Calculated properties

- MgZr2 (R-3m, no. 166), (10-17) surface plane: r2SCAN+rVV10 work function φ 3.75 eV
- Fe7Ni2 (P-3m1, no. 164), (10-10) surface plane: DFT (r2SCAN) work function φ 4.28 eV
- Ag2NiF6 (P42/mnm), (110) surface: DFT (r2SCAN) work function φ 7.19 eV
- Ta6Zn7 (R-3m, no. 166), (20-25) surface plane: DFT (r2SCAN) work function φ 4.26 eV
- AuSi (Cmcm), (110) surface: DFT (PBEsol) work function φ 4.43 eV
- Sc8RuAg2 (C2/m, no. 12), (51-1) surface plane: DFT (r2SCAN) work function φ 3.55 eV
- Sc3Cu2Ga (P-3m1, no. 164), (01-12) surface plane: DFT (r2SCAN) work function φ 3.34 eV
- CaRhAs2 (Pnma, no. 62), (210) surface plane: r2SCAN+rVV10 work function φ 4.50 eV
- BaRhPb (Pnma, no. 62), (101) surface plane: r2SCAN+rVV10 work function φ 2.42 eV
- L12 MnZn3 (Pm-3m, no. 221), (111) surface plane: DFT (r2SCAN) work function φ 4.47 eV
- Bi6OsO12 (P-1), (01-1) surface: DFT (r2SCAN) work function φ 3.81 eV
- La3AgO (Cmcm, no. 63), (021) surface plane: r2SCAN+rVV10 work function φ 3.15 eV
- HoB (Cmcm, no. 63), (010) surface plane: r2SCAN+rVV10 work function φ 3.60 eV
- LiTiGa6 (P4/mmm, no. 123), (113) surface plane: DFT (r2SCAN) work function φ 4.24 eV
- Zr5CuBi3 (P63/mcm, no. 193), (0001) surface plane: r2SCAN+rVV10 work function φ 3.40 eV
- YIr2Ga2 (P4/nmm, no. 129), (100) surface plane: DFT (r2SCAN) work function φ 4.23 eV